DFT results

According to MACE-MPA-0 (machine-learned potential), the (100) monoclinic Au5Hf surface in C2/m (8.8 Å thin film) has a specific surface energy of 0.90 J m⁻².
According to HSE06, the (001) monoclinic MoNb10 surface in C2/m (18.5 Å thin film) (remark: doubtful: it includes the strain energy of another functional's geometry) has a specific surface energy of 2.55 J m⁻².